Computed values

Formula & Symmetry & Case & Functional & Remark & d_NN(Ni–N) at q = +2 [Å] & off-center displacement of Ni (charge state +2) [Å] & d_NN(Ni–N) at q = +1 [Å] & off-center displacement of Ni (charge state +1) [Å] & d_NN(Ni–N) at q = 0 [Å] & off-center displacement of Ni (charge state 0) [Å] \\
\hline
Si2CN4 & Aea2 & Ni on Si's site & DD-RSH-CAM & this charge state isn't settled & 1.94 & 0.30 & 1.87 & 0.32 & 1.81 & 0.15 \\